compound  case  method  remark  result
SiOCH, modeled as methylated amorphous SiO2 with 2.8 Si-CH3 and 1.4 OH per nm²  tricarbonyl(trimethylenemethane)ruthenium adsorbed on a full inhibitor layer of methanesulfonic acid (bound by MeSO3H + OH* → CH3SO3* + H2O; 0.7 per nm²), 1.45 nm² cell  transition-state theory on HSE06-D3(BJ)//r2SCAN+rVV10  not checked against measurements; one patch of a glass that a learned potential made; the slab may have a lower form; with estimated vibrations  log10(k_des/s⁻¹) for molecular desorption at 150 °C 12.1
monoclinic HfO2(-111) ALD starting surface with 2.3 terminal hydroxyls and 2.3 bridging hydroxyls (OH) per nm²  reaction O-H* + Hf(MeCp)2Me(OMe) → O-Hf(MeCp)2(OMe)* + CH4 (first ligand exchange), 1.31 nm² cell  rev-vdW-DF2//r2SCAN+rVV10  not checked against measurements; other bonds change too  E_rxn (separated products vs. separated reactants) -2.30 eV; energy of the adsorbed products relative to the separated reactants, before desorption -2.59 eV; energy of desorption of the gaseous product 0.29 eV